Computed values

formula	symmetry	system	theory	remark	result
BaP$_2$O$_6$	C2/c, No. 15	fixed BaAs$_2$O$_6$ cell	r2SCAN	-	⟨d$_{NN}$⟩ 1.733 Å; average distance from the P site to its first coordination shell 1.681 Å
CS$_2$	P4$_2$/mnm, No. 136	under an applied pressure of 3 GPa	rev-vdW-DF2	-	calculated E$_{gap}$ 1.91 eV
TaMo$_3$S$_5$Te$_3$	Pm, No. 6	-	LDA	-	average DOS within approximately ±0.4 eV of the Fermi level 0.366 states/eV per atom
SnAs$_4$Se$_7$	P$\bar{3}$m1, No. 164	uniaxial strain ∥ [11$\bar{2}$0]: +1.2%	rev-vdW-DF2	doubtful: the gap is so narrow that the bands may be crossed or inverted	calculated E$_{gap}$ 0.08 eV
Mg4PdPt2	R-3m	-	MACE-MPA-0 (machine-learned potential)	-	volume 17.9 A^3/atom
tetragonal SmPt2Zn2	P4/mmm	+0.8% biaxial strain in the (110) plane	PBEsol	-	volume 18.8 A^3/atom
C$_{18}$H$_{18}$Cl$_2$N$_2$O$_2$	P$\bar{1}$, No. 2	(010) in-plane biaxial strain of -3%, no out-of-plane cell relaxation	r²SCAN+D3(BJ)	-	directionally averaged hole effective mass (harmonic mean) 2.635 m_0; energy difference ΔE with respect to the unstrained lattice 1.728 meV atom⁻¹; average in-plane stress (tensile positive) -1.093 GPa
Ti2Co2SiGe	Pmc21	Pmc21 order with 25% unlike pairs	BEEF-vdW	doubtful: it includes the strain energy of another functional's geometry	ΔH$_f$ -0.66 eV per atom